Task: estimate the PBE0@PBE result for the (010) face of GaAl2In3N6 (Cm, #8) (film 5.0 angstroms in thickness).
Answer: ionization potential 6.28 eV

Q: What does HSE06@PBE give for the (100) face of ordered Mg0.5Zn0.5F2 (Cmmm, #65) (film 10.1 angstroms in thickness)?
A: The ionization potential is 10.67 eV.

Task: estimate the GGA-PBEsol result for the (11-20) face of Si3GeSn2 (P3m1, #156) (slab thickness 8.3 Å, H-passivated).
Answer: ionization potential 4.59 eV

Task: estimate the GGA-PBE result for the (11-20) surface of PbSiC2 (R3m) (3.4 Å film).
Answer: ionization potential 4.85 eV

Task: estimate the HSE06@PBE result for a (10-10) film of AlAs (about 14 Å thick).
Answer: ionization potential 5.72 eV

Task: estimate the GGA-PBE result for the (100) face of ordered InTe0.5S0.5 (Pmn2_1, #31) (film 8.4 angstroms in thickness).
Answer: ionization potential 5.30 eV

Q: What does HSE06@PBE give for the (11-20) face of lithium aluminum disulfide (R3m, #160) (film 3.8 angstroms in thickness)?
A: The ionization potential is 7.17 eV.

Task: estimate the HSE06 result for a two-dimensional crystal of PtHfS4 (P2/m, #10) (2 ML) (remark: doubtful: the cells may differ in a second way, such as a distortion that only some of them made, so their differences needn't come from the stated change).
Answer: ionization potential 6.63 eV

Task: estimate the HSE06 result for the (100) face of ordered Zr0.5Ti0.5O2 (Pmn2_1, #31) (film 7.8 angstroms in thickness).
Answer: ionization potential 8.40 eV

Task: estimate the LDA result for a sheet of Sb2Se2Te (R3m) (3 layers) (remark: doubtful).
Answer: ionization potential 4.42 eV

Q: What does GGA-PBEsol give for the (100) surface of alpha-cristobalite SiO2 (P43212) (5.0 Å film)?
A: The ionization potential is 8.57 eV.
Measurements on SiO2 (amorphous) find an ionisation energy of 9.4 eV.

Q: What does r2SCAN+D3(BJ) give for a sheet of In2SeS (R3m) (4 layers) (remark: doubtful)?
A: The ionization potential is 5.64 eV.

Q: What does GGA-PBEsol give for the (11-20) face of ordered Sn0.5Ge0.5S0.5Se0.5 (R3m, #160) (film 6.0 angstroms in thickness)?
A: The ionization potential is 4.47 eV.

Task: estimate the HSE06@PBE result for the (100) face of B3Al2As5 (C2, #5) (film 8.2 angstroms in thickness).
Answer: ionization potential 4.87 eV

Task: estimate the r²SCAN result for the (100) surface of CrNbO4 (I-4m2) (3.9 Å film).
Answer: ionization potential 5.87 eV

Q: What does rev-vdW-DF2 give for a sheet of SnPtS4 (P2/m) (1 layer)?
A: The ionization potential is 6.36 eV.

Q: What does GGA-PBE give for the (11-20) face of sodium niobate (R3c, #161) (film 10.8 angstroms in thickness)?
A: The ionization potential is 6.53 eV.

Task: estimate the PBEsol+D3 result for a two-dimensional crystal of indium monosulfide (P6_3/mmc, #194) (1 monolayer).
Answer: ionization potential 6.41 eV

Task: estimate the rSCAN result for the point defect v_I⁰ in a sheet of germanium diiodide (cell size N_atoms = 36).
Answer: ionization potential 4.94 eV

Q: What does HSE06@PBE give for the point defect v_Te⁰ (next to 6 Sb) in a sheet of GST124 (cell size N_atoms = 28) (remark: doubtful: the step to a band edge, which was taken from another method's bands, may not hold here)?
A: The ionization potential is 4.76 eV.

Task: estimate the WC result for the (11-20) surface of CuPt-ordered In2AsSb (R3m) (4.5 Å film).
Answer: ionization potential 4.92 eV

Q: What does GGA-PBE give for the (11-20) face of ordered GaP0.4As0.6 (R3m, #160) (film 6.0 angstroms in thickness)?
A: The ionization potential is 5.17 eV.

Q: What does SCAN give for the (010) surface of Al2GeSiO7 (Cm) (7.8 Å film)?
A: The ionization potential is 7.70 eV.

Task: estimate the LDA result for a sheet of Sb4Se3S3.
Answer: ionization potential 5.27 eV